intermetallic NbRh2Co (P4/mmm) | DFT-LDA | density of states within about 0.2 eV of the Fermi energy 0.717 states/eV per atom | Fermi velocity averaged over the Fermi surface 4.026 10⁵ m/s
hafnium vanadium sulfide (Hf2VS6) (R-3), (0001) biaxial strain, ε = -3% | r2SCAN+D3(BJ) | density of states within about 0.2 eV of the Fermi energy 0.436 states/eV per atom | spin polarization P close to the Fermi level 94.04 % | highest spin magnetic moment among all atomic sites 1.197 μB
copper nickel sulfide (CuNi3S4) (P-43m) | PBEsol+SOC | density of states within about 0.2 eV of the Fermi energy 0.932 states/eV per atom
ytterbium scandium rhodium telluride (YbScRh2Te2) (P-4m2), +1% biaxial strain in (001), no Poisson relaxation | r2SCAN-L | density of states within about 0.2 eV of the Fermi energy 0.587 states/eV per atom | E_strain 2.638 meV per atom | mean in-plane normal stress in the tension-positive convention 2.097 GPa
palladium bismuth telluride (Pd2BiTe) (P-6m2) | HSE06 hybrid DFT | density of states within about 0.2 eV of the Fermi energy 0.385 states/eV per atom | Fermi velocity averaged over the Fermi surface 6.598 10⁵ m/s | Hill-averaged shear modulus GH 25.92 GPa | polycrystalline Young's modulus (Hill) 71.81 GPa | c11 136.2 GPa | c12 102.0 GPa
TiNb2CoCu6 (P4mm) | AM05 | density of states within about 0.2 eV of the Fermi energy 0.786 states/eV per atom
Hg2PoTe (P4/mmm), under uniaxial strain of +1% in the [110] direction | DFT (PBEsol) | density of states within about 0.2 eV of the Fermi energy 0.580 states/eV per atom | Fermi velocity averaged over the Fermi surface 8.289 10⁵ m/s | E_strain 0.893 meV per atom | tension-positive uniaxial stress 0.920 GPa
Ru3Pt (Imm2), +4.5% shear strain between [100] and [010] | DFT (PBEsol) | density of states within about 0.2 eV of the Fermi energy 1.044 states/eV per atom | Fermi velocity averaged over the Fermi surface 3.913 10⁵ m/s | E_strain 10.48 meV per atom | shear stress σs 5.469 GPa
ordered NiZr0.5Ti0.5 (C2/m), under 7.5 GPa pressure | r2SCAN meta-GGA | density of states within about 0.2 eV of the Fermi energy 0.519 states/eV per atom
Ti3Mo2 (R-3m) | r2SCAN+rVV10 | density of states within about 0.2 eV of the Fermi energy 1.176 states/eV per atom
intermetallic ZrRuCo4 (F-43m), (001) biaxial strain, ε = +1% | DFT (PBEsol) | density of states within about 0.2 eV of the Fermi energy 1.123 states/eV per atom | spin polarization P close to the Fermi level -58.18 % | highest spin magnetic moment among all atomic sites 1.455 μB | E_strain 2.416 meV per atom | mean in-plane normal stress in the tension-positive convention 3.212 GPa
MoNbGe2 (P-6m2), at 5 GPa | v2-sregTM | density of states within about 0.2 eV of the Fermi energy 1.279 states/eV per atom | Fermi velocity averaged over the Fermi surface 2.721 10⁵ m/s
ordered BaMg0.75Cd0.25 (P4/mmm) | AM05 | density of states within about 0.2 eV of the Fermi energy 0.811 states/eV per atom
intermetallic Mn2Co3PtNi2 (Pmm2) | OFR2 | density of states within about 0.2 eV of the Fermi energy 0.979 states/eV per atom | spin polarization P close to the Fermi level -32.04 % | highest spin magnetic moment among all atomic sites 3.463 μB
intermetallic Fe2PtAl3 (P4/mmm) | DFT (PBEsol) | density of states within about 0.2 eV of the Fermi energy 0.744 states/eV per atom | spin polarization P close to the Fermi level -40.80 % | highest spin magnetic moment among all atomic sites 0.269 μB
intermetallic ZrCoNiZn (F222) | MS0 | density of states within about 0.2 eV of the Fermi energy 0.500 states/eV per atom | Fermi velocity averaged over the Fermi surface 3.885 10⁵ m/s
vanadium ruthenium cobalt silicide (VRuCoSi3) (Pmm2) | DFT (PBEsol) | density of states within about 0.2 eV of the Fermi energy 0.534 states/eV per atom
calcium iridium nickel phosphide (Ca2IrNi3P4) (P-4m2), under 16 GPa pressure | SG4 | density of states within about 0.2 eV of the Fermi energy 0.475 states/eV per atom
Cr3Si-type V3Pt, under 4.5 GPa pressure | HSE06 hybrid DFT | density of states within about 0.2 eV of the Fermi energy 0.888 states/eV per atom
titanium niobium tin arsenide (TiNbSn2As2) (P4mm), (001) biaxial strain, ε = +3% | AM05 | density of states within about 0.2 eV of the Fermi energy 0.421 states/eV per atom
W3Cu2Al4 (C2/m), on the lattice of Ti3Cu2Al4 | DFT (PBEsol) | density of states within about 0.2 eV of the Fermi energy 0.733 states/eV per atom
intermetallic Ni7Ag (Fm-3m), same cell size and shape as Cu7Ag | r2SCAN+rVV10 | density of states within about 0.2 eV of the Fermi energy 1.236 states/eV per atom | spin polarization P close to the Fermi level -79.01 % | highest spin magnetic moment among all atomic sites 0.852 μB
PdNiInSn (P4mm), -3.6% uniaxial strain along [001] | DFT (PBEsol) | density of states within about 0.2 eV of the Fermi energy 0.370 states/eV per atom | Fermi velocity averaged over the Fermi surface 6.719 10⁵ m/s | E_strain 11.79 meV per atom | tension-positive uniaxial stress -6.355 GPa
TiMoS2Te2 (P3m1), same cell size and shape as ZrMoS2Te2 | DFT-LDA | density of states within about 0.2 eV of the Fermi energy 0.482 states/eV per atom
Sn2Se (P63/mmc) | DFT (PBEsol) (remark: doubtful) | density of states within about 0.2 eV of the Fermi energy 0.398 states/eV per atom
intermetallic Mg6Rh2Pt (P-3m1), (0001) biaxial strain, ε = -2% | r2SCAN meta-GGA | density of states within about 0.2 eV of the Fermi energy 0.254 states/eV per atom | E_strain 8.709 meV per atom | mean in-plane normal stress in the tension-positive convention -4.360 GPa
potassium barium iridium oxide (K2BaIrO5) (Immm) | r2SCAN-L | density of states within about 0.2 eV of the Fermi energy 0.774 states/eV per atom
intermetallic Au4CuZnGa2 (P4/mmm) | HSE06 hybrid DFT | density of states within about 0.2 eV of the Fermi energy 0.204 states/eV per atom
indium hafnium zirconium nitride (InHfZr4N4) (Cm) | revTPSS | density of states within about 0.2 eV of the Fermi energy 0.492 states/eV per atom
Hg7Al (Fm-3m) | DFT (PBEsol) | density of states within about 0.2 eV of the Fermi energy 0.305 states/eV per atom | Hill-averaged shear modulus GH 4.77 GPa | polycrystalline Young's modulus (Hill) 13.79 GPa | c11 46.68 GPa | c12 39.98 GPa | c44 6.04 GPa
trigonal BaSi2 (P-3m1) | DFT (PBEsol) | density of states within about 0.2 eV of the Fermi energy 0.364 states/eV per atom | Fermi velocity averaged over the Fermi surface 5.987 10⁵ m/s
GeSe (F-43m), under 2 GPa pressure | N12 | density of states within about 0.2 eV of the Fermi energy 0.232 states/eV per atom | Fermi velocity averaged over the Fermi surface 4.035 10⁵ m/s